Calculated properties

With PET-OMat-S (machine-learned potential), we obtain for InLaCa2S4 in P2/m (+1.2% biaxial strain in the (001) plane) a ΔE vs. the undeformed cell of 1.739 meV per atom and an average in-plane normal stress (+ tensile, − compressive) of 0.892 GPa.
With GGA-PBEsol, we obtain for CuCo in Amm2 a calculated energy band gap of 0.0 eV.
Calculations on Ni9CrSc2 in P4/mmm (+1.5% uniaxial strain along [001]) with GGA-PBEsol yield a magnetic moment of 0.1 μ_B/atom.
With MACE-MPA-0 (machine-learned potential), we obtain for CsRb3Gd4Te8 in R-3m an E_form of -1.4 eV atom⁻¹.
With r²SCAN, we obtain for Cu7Ni5 in Cmmm an electronic density of states near the Fermi level (within about 0.4 eV) of 0.702 states/eV per atom, a degree of spin polarisation around E_F of -45.97 % and a maximum local spin moment of 0.576 μ_B.
With r2SCAN+rVV10, we obtain for NbZrSe4 in P2/m (-3% uniaxial strain along [001]) a length of lattice vector a of 6.248 angstrom, a cell parameter along the b axis of 3.648 angstrom, a unit-cell edge length c of 6.120 angstrom, a theoretical density of 5.952 g cm⁻³, an average distance from each atom to its closest neighbor of 2.616 angstrom and a smallest first-neighbour distance of zirconium of 2.655 angstrom.
With PET-OMat-S (machine-learned potential), we obtain for Mo2NbSiN2 in P4mm a single-crystal elastic constant C11 of 414.3 GPa, a single-crystal elastic constant C12 of 235.1 GPa, a single-crystal elastic constant C13 of 147.9 GPa, a single-crystal elastic constant C33 of 241.9 GPa and a single-crystal elastic constant C44 of -64.33 GPa.
With GGA-PBEsol, we obtain for Zr2Al3 in Fdd2 (-3% biaxial strain in the (001) plane) an electronic density of states near the Fermi level (within about 0.2 eV) of 0.542 states/eV per atom, a ΔE vs. the undeformed cell of 26.62 meV per atom and an average in-plane normal stress (+ tensile, − compressive) of -8.152 GPa.